Calculated properties

crystal, case, functional, remark, "ε(+1/0) − E_VBM, a-Si₃N₄ [eV]"
near-interface V_O in a SiO₂/Si₃N₄ stack, "z = 2.6 Å into a-SiO₂ (z = 0 at interface 2), bonding neighbors: 2 Si", TASK, one site in one model; one charge is only metastable; the same calculation in HSE06 missed its lab check, -0.27